Simulation summary

crystal & space group & method & average electron effective mass [m_0] \\
\hline
Cd(OH)Br & No. 62 & DFT-r2SCAN & 0.30 \\
InSeCl & P3m1 & r2SCAN+rVV10 & 0.23 \\